Calculated properties

In-Zn-O in the amorphous phase (In:Zn at. ratio 1:3), hydroxyl's O at interstitial H (charge +1) / HSE06 ΔSCF on r2SCAN geometries (remark: a learned potential made the glass; without the cell's charged background, about 0.2 eV higher per unit of positive charge; some sites include a lasting rearrangement of the glass) / O 1s core-level shift (CLS) averaged over the 12 sites with 3 Zn as bonded neighbours and referenced to the mean O binding energy in the defect-free film 1.49 eV
amorphous In-Ga-Zn oxide (In:Ga:Zn = 3:2:1), O atom (neighbours Ga at 1.86 Å (which has 4 O), Ga at 1.94 Å (5 O), Zn at 2.05 Å (5 O), In at 2.36 Å (6 O); 2.26 Å from the defect) at an O vacancy (charge +2; the missing O was bonded to 1 In, 2 Ga and 1 Zn; nearest metals In at 2.3 Å, Ga at 2.3 Å, Ga at 2.4 Å, Zn at 2.9 Å and Ga at 3.0 Å) / HSE06 ΔSCF on r2SCAN geometries (remark: not checked against measurements; a learned potential made the glass; without the cell's charged background, about 0.2 eV higher per unit of positive charge) / XPS chemical shift ΔEb of the O 1s level relative to its mean in the defect-free film 0.61 eV
a-HfO₂/a-Al₂O₃ stack, O atom (bonded to 4 Hf at 2.05 to 2.37 Å; 2.3 Å from the defect's centre; 2.4 Å into the amorphous HfO2 from the interface) at interstitial H (charge -1; 3.5 Å into the amorphous HfO2 from the interface) in a stack / HSE06 ΔSCF (remark: atoms' shifts narrowly missed their lab check; one small model of the interface; includes a wider rearrangement of the stack) / O 1s chemical shift from the average binding energy in the bulk-like region of the amorphous HfO₂ in the absence of the defect 0.16 eV
amorphous In-Ga-Zn oxide (In:Ga:Zn = 2:1:2), O atom (neighbours Zn at 2.09 Å (which has 4 O), In at 2.22 Å (5 O), In at 2.23 Å (5 O), In at 2.34 Å (7 O)), defect-free, quenched sample 5 / HSE06 ΔSCF on r2SCAN geometries (remark: not checked against measurements; a learned potential made the glass) / XPS chemical shift ΔEb of the O 1s level relative to its mean in the defect-free film -0.03 eV
amorphous mixed oxide of indium, gallium and zinc in the atomic proportions 1:2:1, O atom (of a hydroxyl; neighbours Ga at 1.87 Å (which has 4 O), Zn at 2.10 Å (5 O); H at 0.985 Å; 0.98 Å from the defect) at interstitial H (charge +1; as a hydroxyl; nearest metals Ga at 2.4 Å, Ga at 2.8 Å, Ga at 2.8 Å, Zn at 2.8 Å and Ga at 2.9 Å) / r2SCAN ΔSCF (remark: a learned potential made the glass; includes a lasting rearrangement of the glass; without the cell's charged background, about 0.2 eV higher per unit of positive charge) / XPS chemical shift ΔEb of the O 1s level relative to its mean in the defect-free film 1.18 eV
rhombohedral lanthanum aluminate (R-3c), Va_O–Va_O complex, charge 0, atom: O with 2 Al at 1.89 to 1.92 Å and 4 La at 2.57 to 2.79 Å, 2.7 Å from the defect / r2SCAN ΔSCF (remark: such values missed their lab check) / O 1s XPS chemical shift relative to the defect-free host 0.02 eV / O 1s BE shift due to initial-state effects, relative to the perfect lattice 0.18 eV / final-state contribution to the O 1s core-level shift relative to the perfect crystal -0.16 eV
a-SiO₂/a-InGaZnO₄ stack, O atom (bonded to 1 H at 0.97 Å and 2 In at 2.09 to 2.13 Å; bonded to the added H; 0.9 Å into the amorphous InGaZnO4 from the interface) at a Ga vacancy with added 2 H (charge +1; 2.1 Å into the amorphous InGaZnO4 from the interface) in a stack / r2SCAN ΔSCF on HSE06 geometries (remark: atoms' shifts narrowly missed their lab check; one small model of the interface; includes a wider rearrangement of the stack; an unsure alignment; atoms move off their sites) / O 1s chemical shift from the average binding energy in the bulk-like region of the amorphous InGaZnO₄ in the absence of the defect 1.43 eV
alpha-alumina (R-3c), Si_Al–Ca_Al complex, charge -2, atom: O with 1 Si at 1.67 Å, 2 Al at 1.83 to 2.02 Å and 1 Ca at 2.13 Å, 1.7 Å from the defect / PBEsol ΔSCF on r2SCAN geometries (remark: such values missed their lab check) / O 1s XPS chemical shift relative to the defect-free host -0.68 eV